With DFT (r2SCAN), we obtain for an O atom (bonded to 1 In and 2 Ga; 3.45 Å from the defect) at an O vacancy holding one H (charge +1; as H on metal; the missing O was bonded to 2 Ga and 1 Zn; nearest metals Ga at 1.8 Å, Zn at 2.0 Å, Ga at 2.7 Å, Zn at 3.1 Å and Zn at 3.6 Å) in amorphous InGaZnO4 of low density (5.24 g/cm³) (remark: such values missed their lab check; a learned potential made the glass) a C_Q(¹⁷O) of 5.74 MHz and a quadrupole asymmetry parameter η of 0.41.
With DD-RSH-CAM, we obtain for the point defect Al_{i} in ferroelectric LiNbO3 (remark: a lower state may be missing; the guest may have taken a host atom's site; this method missed its lab check) an E(2+/3+) - E_VBM of 5.01 eV, an E_CBM - E(2+/3+) of 1.28 eV, an E(+/2+) - E_VBM of 5.80 eV and an E_CBM - E(+/2+) of 0.49 eV.